DFT results

Q: What does HSE give for monoclinic Ti$_{3}$TaMn$_{4}$ (C2/m, #12) (remark: doubtful: it includes the strain energy of another functional's geometry)?
A: The energy relative to the Pmmm ordering is -2.172 meV per atom.

Q: What does r²SCAN give for orthorhombic ordered YSc$_{0.5}$In$_{0.5}$N$_{2}$ (Pmm2, #25)?
A: The energy relative to the Pmmm ordering is -20.20 meV per atom.

Q: What does MS-B86bl give for orthorhombic TiV$_{3}$Mn$_{4}$ (Fmmm, #69) (remark: doubtful: it includes the strain energy of another functional's geometry)?
A: The energy relative to the Pmmm ordering is 2.494 meV per atom.

Q: What does GGA-PBEsol give for orthorhombic ordered PbS$_{0.25}$Se$_{0.25}$Te$_{0.5}$ (Pmm2, #25)?
A: The energy relative to the Pmmm ordering is -32.87 meV per atom.